[Boltzmann equation in r2SCAN+U] AlFeK2Mn4O12 (C2/m), temperature: 300 (remark: without scattering by spins): directionally averaged κ_L at 300 K (BTE, r2SCAN+U) = 11.44 W/(m·K), smallest principal value of the r2SCAN+U lattice thermal conductivity tensor at 300 K = 1.57 W/(m·K), ratio of the largest to the smallest principal lattice thermal conductivity at 300 K in r2SCAN with a Hubbard U correction = 11.0
[Boltzmann equation in r2SCAN+U] B2MgO6Ti (R-3), temperature: 300: directionally averaged κ_L at 300 K (BTE, r2SCAN+U) = 13.65 W/(m·K), lowest directional κ_L at 300 K (r2SCAN+U, phonon BTE) = 10.20 W/(m·K), r2SCAN+U Boltzmann-transport phonon thermal conductivity anisotropy factor (highest/lowest direction) at T = 300 K = 1.51, r2SCAN+U BTE mode-averaged phonon linewidth normalized by frequency at 300 K = 0.95 %, off-diagonal share of the phonon thermal conductivity at 300 K in an r2SCAN+U BTE calculation = 2.47 %
[Boltzmann equation in r2SCAN+U] AlWO4 (aluminum tungsten oxide) (Cmmm), temperature: 300 (remark: without scattering by spins): directionally averaged κ_L at 300 K (BTE, r2SCAN+U) = 19.03 W/(m·K), smallest principal value of the r2SCAN+U lattice thermal conductivity tensor at 300 K = 16.84 W/(m·K), ratio of the largest to the smallest principal lattice thermal conductivity at 300 K in r2SCAN with a Hubbard U correction = 1.3
[Boltzmann equation in r2SCAN+U] CsCuO (cesium copper oxide) (I4/mmm), temperature: 300: directionally averaged κ_L at 300 K (BTE, r2SCAN+U) = 1.21 W/(m·K), lowest directional κ_L at 300 K (r2SCAN+U, phonon BTE) = 1.16 W/(m·K), r2SCAN+U Boltzmann-transport phonon thermal conductivity anisotropy factor (highest/lowest direction) at T = 300 K = 1.14, mean phonon Γ/ω (r2SCAN+U, 300 K) = 4.4 %, relative coherence contribution to the lattice thermal conductivity at 300 K (r2SCAN+U) = 12 %
[Boltzmann equation in r2SCAN+U] LiAgCu2O4 (C2/m), temperature: 300: directionally averaged κ_L at 300 K (BTE, r2SCAN+U) = 10.11 W/(m·K), smallest principal value of the r2SCAN+U lattice thermal conductivity tensor at 300 K = 2.70 W/(m·K), ratio of the largest to the smallest principal lattice thermal conductivity at 300 K in r2SCAN with a Hubbard U correction = 9, mean phonon Γ/ω (r2SCAN+U, 300 K) = 3.9 %, off-diagonal share of the phonon thermal conductivity at 300 K in an r2SCAN+U BTE calculation = 3.10 %
[Boltzmann equation in r2SCAN+U] 2H delafossite CuO2Y, temperature: 300: directionally averaged κ_L at 300 K (BTE, r2SCAN+U) = 23.86 W/(m·K), smallest principal value of the r2SCAN+U lattice thermal conductivity tensor at 300 K = 20.75 W/(m·K), ratio of the largest to the smallest principal lattice thermal conductivity at 300 K in r2SCAN with a Hubbard U correction = 1.4, mean phonon Γ/ω (r2SCAN+U, 300 K) = 1.6 %, off-diagonal share of the phonon thermal conductivity at 300 K in an r2SCAN+U BTE calculation = 0.60 %
[Boltzmann equation in r2SCAN+U] monoclinic CuO (C2/c), temperature: 300 (remark: without scattering by spins): directionally averaged κ_L at 300 K (BTE, r2SCAN+U) = 48.38 W/(m·K), smallest principal value of the r2SCAN+U lattice thermal conductivity tensor at 300 K = 30.66 W/(m·K), ratio of the largest to the smallest principal lattice thermal conductivity at 300 K in r2SCAN with a Hubbard U correction = 2.2 [measured: thermal conductivity = 17.6 W/(m K) (300 K)]
[Boltzmann equation in r2SCAN+U] V2O5 (divanadium pentoxide) (C2/m), temperature: 300: directionally averaged κ_L at 300 K (BTE, r2SCAN+U) = 1.78 W/(m·K), smallest principal value of the r2SCAN+U lattice thermal conductivity tensor at 300 K = 0.88 W/(m·K), ratio of the largest to the smallest principal lattice thermal conductivity at 300 K in r2SCAN with a Hubbard U correction = 3.4, mean phonon Γ/ω (r2SCAN+U, 300 K) = 7.0 %, off-diagonal share of the phonon thermal conductivity at 300 K in an r2SCAN+U BTE calculation = 37.44 % [measured: V2O5 (Pmmn): thermal conductivity = 4.4 W/(m K) (298 K)]
[Boltzmann equation in r2SCAN+U] MoO2F (I4/m), temperature: 300 (remark: without scattering by spins): directionally averaged κ_L at 300 K (BTE, r2SCAN+U) = 3.70 W/(m·K), smallest principal value of the r2SCAN+U lattice thermal conductivity tensor at 300 K = 2.62 W/(m·K), ratio of the largest to the smallest principal lattice thermal conductivity at 300 K in r2SCAN with a Hubbard U correction = 2.2
[Boltzmann equation in r2SCAN+U] TiW18O38 (titanium tungsten oxide) (P3), temperature: 300, grain: 50: directionally averaged κ_L at 300 K (BTE, r2SCAN+U) = 16.58 W/(m·K), lowest directional κ_L at 300 K (r2SCAN+U, phonon BTE) = 16.24 W/(m·K), r2SCAN+U Boltzmann-transport phonon thermal conductivity anisotropy factor (highest/lowest direction) at T = 300 K = 1.03, r2SCAN+U BTE mode-averaged phonon linewidth normalized by frequency at 300 K = 0.66 %, off-diagonal share of the phonon thermal conductivity at 300 K in an r2SCAN+U BTE calculation = 4.59 %, average κ_lat (r2SCAN+U, 300 K, grain size 50 nm) = 4.1 W/(m·K)
[Boltzmann equation in r2SCAN+U] NaCuO2 (sodium cuprate(III)) (Cmcm), temperature: 300: directionally averaged κ_L at 300 K (BTE, r2SCAN+U) = 8.18 W/(m·K), smallest principal value of the r2SCAN+U lattice thermal conductivity tensor at 300 K = 3.65 W/(m·K), ratio of the largest to the smallest principal lattice thermal conductivity at 300 K in r2SCAN with a Hubbard U correction = 4.5, mean phonon Γ/ω (r2SCAN+U, 300 K) = 2.7 %, off-diagonal share of the phonon thermal conductivity at 300 K in an r2SCAN+U BTE calculation = 5.18 %